amorphous 2:1:3 indium-gallium-zinc oxide, O atom (bonded to 2 In and 2 Zn; 2.73 Å from the defect) at interstitial H (charge -1; as H on metal; nearest metals Zn at 1.9 Å, In at 1.9 Å, Zn at 2.1 Å, Zn at 2.2 Å and In at 3.4 Å) | HSE06 on r2SCAN geometries (remark: such values missed their lab check; a learned potential made the glass; usually not the lowest form at this charge; includes a lasting rearrangement of the glass) | ¹⁷O quadrupolar coupling constant C_Q: -2.91 MHz
rhombohedral perovskite lanthanum aluminate, N at the O position (NO), M_tot = 0 μ_B at q = +3, M_tot = 1 μ_B at q = +2, metastable state at q = +3 | DD-r2SCAN (remark: one charge is never the lowest (negative U)) | configuration-coordinate difference ΔQ between the q = +3 and q = +2 equilibrium geometries: 7.24 amu^½ Å | maximum ionic displacement between the +3 and +2 charge states: 1.16 angstrom
bilayer of BiTeI (I-Bi-Te from the bottom) on BiTeI (Te-Bi-I from the bottom) in AbC BcA stacking, stacking listed bottom to top, anions in uppercase | LDA (remark: not checked against measurements) | relative energy with respect to AbC AbC stacking: 6.72 meV per unit cell | interlayer gap Δz between the interfacial atomic planes: 3.140 angstrom | interlayer shear mode of rigid layers: 10.8 cm^-1 | wavenumber of the rigid-layer breathing mode: 23.1 cm^-1
clean rutile SnO2 (110) surface, ordered monolayer of the phosphonic acid C12H24F3O3P (R-PO(OH)2 → RPO3H* + H*, R = 12,12,12-trifluorododecyl, H* on a surface anion), 3.11 molecules/nm², 2 per cell | rev-vdW-DF2 (remark: this kind of calculation missed its lab check; sensitive to the slab's thickness; a proton has passed between the heads, so the equation gives their average form) | z_max(molecules) − z_max(uncoated surface), excluding H atoms: 11.6 angstrom
the third intermediate in the aqueous cleavage of the Si-N bond of Si(OSiH3)2(NH2)-NHSiH3 (a cluster model of silicon oxynitride) by F⁻ with NH4⁺, 3 further explicit waters, etchant at 1 mol/L, its parts already together, associative path; at this point: adduct | B3LYP-D4/C-PCM | d(Si–N) for the bond to the leaving group: 1.785 angstrom | length of the new Si-F bond: 1.734 angstrom | entering group–reaction centre–leaving group bond angle: 92 °
amorphous 3:1:1 indium-gallium-zinc oxide, O atom (neighbours In at 2.08 Å (which has 4 O), In at 2.21 Å (5 O), In at 2.32 Å (6 O), In at 2.34 Å (4 O); 3.19 Å from the defect) at an O vacancy holding one H (charge 0; as H on metal; the missing O was bonded to 1 In and 3 Zn; nearest metals Zn at 2.0 Å, Zn at 2.0 Å, In at 2.2 Å, Zn at 2.8 Å and In at 3.0 Å) | LAK on r2SCAN geometries (remark: not checked against measurements; a learned potential made the glass; it may ionize in a larger cell; this form is never the stable one in HSE06) | ¹⁷O isotropic hyperfine coupling constant: -126 MHz | principal ¹⁷O HFCC (smallest in magnitude): -108 MHz | intermediate-magnitude principal value of the ¹⁷O hyperfine tensor: -108 MHz | largest-magnitude principal value of the ¹⁷O hyperfine tensor: -164 MHz
non-crystalline As2Se3, one NH3 molecule, single-cell bottleneck, center-to-nearest-atom distance 2.41 Å in the pristine glass, closest approach 2.35 Å between H and Se | r2SCAN on r2SCAN+rVV10 geometries (remark: not checked against measurements; a learned potential made the glass; a lower path may be missing) | percolation barrier for permeation through the glass, measured from the free gas: 0.60 eV | Ea for diffusion (highest transition state on the easiest route through the glass vs. the most stable site): 0.89 eV
hydroxylated wurtzite ZnO(10-10), with 3.0 terminal OH, 3.0 bridging OH and 3.0 H2O per nm², N atom (in C4H13N2Si; bonded to 2 C and Si) of the adsorbed product of the step O-H* + SiH(NMe2)3 → O-SiH(NMe2)2* + HNMe2, coverage 0.75 per nm² | PBEsol ΔSCF on r2SCAN+rVV10 geometries (remark: its lab check passed, but had no case like this; the product may have lower forms) | N 1s binding energy (referenced to the vacuum level of the adsorbate-free surface, calibrated to one measured line): 403.32 eV
bixbyite indium oxide (Ia-3, cubic), Os at the In position (OsIn), charge +3, spin 1, on the In site with 6 O at a mean 2.19 Å, about C2 symmetry, nucleus: In with 6 O at 2.10 to 2.34 Å, 3.41 Å from the atom with the most spin, mean of 2 alike | DD-PBE0 on HSE06 geometries (remark: the isotropic part lacks core polarization) | ¹¹⁵In isotropic hyperfine constant: 48.8 MHz | ¹¹⁵In dipolar hyperfine coupling T (A∥ = A_iso + 2T): 3.70 MHz
H–Si(100)(2×1) with one Si–H bond per dimer atom, band of the antisymmetric N-C stretch of CH2 bonded to C and N (mixed with the rock of CH3 bonded to C; rock of CH2 bonded to C and N; 6 modes per cell) at the reacting site after the step Si-H* + Hf(NEt2)4 → Si-Hf(NEt2)3* + HNEt2, simulation cell of 1.2 nm² | rev-vdW-DF2 (remark: the product may have lower forms) | harmonic vibrational frequency (intensity-weighted average): 1152 cm^-1
YAG (YAG), Li at the Y position (LiY) | HSE06 | E_ZPL (electron capture, initial charge -1): 4.72 eV | Franck–Condon shift for electron capture at charge -1: 1.26 eV | average phonon energy for electron capture in charge state -1: 68 meV | lower bound on the HR factor for electron capture at charge -1: 18.4 | classical barrier for electron capture by multiphonon emission at a center of charge -1: 2.38 eV | peak emission energy Eem for electron capture at charge -1 (if radiative): 3.46 eV
bare Al(111), ordered monolayer of the carboxylic acid C12H22O2 (R-COOH → RCOO* + ½ H2, R = undec-10-enyl) | rev-vdW-DF2 (remark: not checked against measurements; a thicker slab binds a little more weakly; a small difference, which magnifies errors) | differential reaction energy per molecule from 3.63 to 4.15 molecules/nm² (negative = favorable): -2.6 eV | differential reaction energy per molecule from 4.15 to 4.84 molecules/nm² (negative = favorable): -2.4 eV
fluorinated monoclinic HfO2(001) surface with 7.6 bridging F atoms per nm², Cl atom (bonded to Al, and to Hf of the surface; one of 2 alike) of intact adsorbed AlCl3, surface coverage 0.95 nm⁻² | r2SCAN ΔSCF on r2SCAN+rVV10 geometries (remark: not checked against measurements; one of several forms of this termination; the surface is metastable, as it has a lower form) | ΔBE(Cl 2p3/2) vs. Cl bonded to Al in AlCl3(g): -1.60 eV | initial-state component of the Cl 2p3/2 binding energy shift with respect to Cl bound to Al in gaseous AlCl3: -0.26 eV | electronic relaxation part of the chlorine 2p3/2 XPS shift, referenced to Cl attached to Al in AlCl3 vapour: -1.34 eV
gaseous SiH2, name: silylene | binary-encounter-Bethe (BEB) theory on G0W0 levels//ωB97X-D3(BJ) (remark: not checked against measurements) | electron-impact total ionization cross section (TICS) at 70 eV: 4.85 Å² | electron-impact total ionization cross section (TICS) at 100 eV: 4.37 Å² | electron-impact total ionization cross section (TICS) at 200 eV: 3.11 Å² | electron-impact total ionization cross section (TICS) at 500 eV: 1.68 Å² | electron-impact total ionization cross section (TICS) at 1000 eV: 0.980 Å²
amorphous Ga-Zn mixed oxide with a molar Ga-to-Zn ratio of 5:1, H atom (of a hydroxyl; nearest O at 0.981 and 1.89 Å; its O has Ga at 2.03 Å (which has 4 O), Ga at 2.10 Å (5 O), Zn at 2.36 Å (5 O)) at interstitial H (charge +1; as a hydroxyl; nearest metals Ga at 2.4 Å, Ga at 2.4 Å, Ga at 2.5 Å, Ga at 2.9 Å and Zn at 3.1 Å) | r²SCAN (remark: such values missed their lab check, which had only other elements; a learned potential made the glass) | ²H quadrupole coupling C_Q (eQV_zz/h): 0.247 MHz | electric field gradient asymmetry parameter: 0.11
amorphous In-Zn oxide (In:Zn = 1:5), O vacancy holding one H (charge 0; as H on metal; the missing O was bonded to 2 In and 1 Zn; nearest metals Zn at 2.0 Å, In at 2.1 Å, In at 2.6 Å, Zn at 2.8 Å and Zn at 3.0 Å) | LAK on r2SCAN geometries (remark: not checked against measurements; a learned potential made the glass; it may ionize in a larger cell; this form is never the stable one in HSE06) | rms EPR linewidth ΔB_rms (whole pattern, In, Ga and H hyperfine structure): 251.0 mT | standard deviation of the complete electron paramagnetic resonance line shape from hyperfine coupling to all indium, gallium and hydrogen nuclei but the single largest contributor: 9.3 mT | normalized participation ratio of the spin density (~150-atom cell): 0.061